First-principles data

- NdPt₅ [#191]: r2SCAN-L N(E) within ~0.4 eV of EF 1.128 states/eV per atom, spin polarization near EF 45.13 %, largest local spin magnetic moment μ_spin 3.065 μ_B
- GaSb₃Zr₂ [#115], Pb-for-Ga substitution, 1 in 4: rVV10 N(E) within ~0.4 eV of EF 0.417 states/eV per atom
- MoReSn2S8 [P1], Sb substituting for Sn (site 1 of 2), 1 in 6: r²SCAN N(E) within ~0.4 eV of EF 0.281 states/eV per atom
- BiLaTeY [#160], neutral Bi on the Y site, 52-atom cell: SCAN+rVV10 N(E) within ~0.4 eV of EF 0.426 states/eV per atom
- PtRh₂Ru₇ [#187]: LDA N(E) within ~0.4 eV of EF 0.994 states/eV per atom
- SiTiW [#62]: optB88-vdW N(E) within ~0.4 eV of EF 0.482 states/eV per atom
- 2H-NbS₂, Sc-for-Nb substitution, 12.5% Sc: GFN1-xTB (tight binding) (remark: doubtful: it relaxed to a cell whose proportions differ from the given one's by over 8%) N(E) within ~0.4 eV of EF 0.960 states/eV per atom
- L12 MnNi₃ [#221]: HSE06 N(E) within ~0.4 eV of EF 0.373 states/eV per atom, spin polarization near EF -41.10 %, largest local spin magnetic moment μ_spin 3.954 μ_B [experiment: ordered moment = 3.18 μB (Cu3Au type, ordered, for Mn, 298 K, neutron diffraction)]
- Ti5Cu3 [P4/mmm], Mg substituting for Ti (site 2 of 3), 1 in 20: HSE06 N(E) within ~0.4 eV of EF 0.638 states/eV per atom
- MgSn₃ [#139], Ga-for-Sn substitution (site 2 of 2), 1 in 24: PBEsol N(E) within ~0.4 eV of EF 0.488 states/eV per atom
- Ni₅Pt₃ [#65], Pd-for-Pt substitution (next to 8 Ni and 4 Pt), 1 in 12: PBEsol N(E) within ~0.4 eV of EF 1.509 states/eV per atom, spin polarization near EF -44.00 %, net magnetic moment of the simulation cell (spin only) 17.43 μ_B, largest local spin magnetic moment μ_spin 0.716 μ_B
- GeLa₄PTe₂ [#10], S-for-P substitution, 1 in 4: r2SCAN+SOC N(E) within ~0.4 eV of EF 0.356 states/eV per atom